{"formula": "coherent, periodic (001) multilayer of perovskite-phase SrTiO3 and SrSnO3", "case": "1:1 cation layers per repeat, no external stress", "xc": "DFT (PBEsol)", "remark": "not checked against measurements", "energy relative to 0.5 perovskite SrTiO3 + 0.5 perovskite SrSnO3 [meV per formula unit]": 34.6}